Calculated properties

With GW (G0W0 from LDA), we obtain for zirconium germanate in P-4m2, #115 a calculated band-gap energy of 2.5 eV.